First-principles data

According to a constant relaxation time in r2SCAN with spin-orbit coupling, Bi2Po2Te in R-3m (temperature: 300) has a S (undoped, T = 300 K) of 105 μV K⁻¹.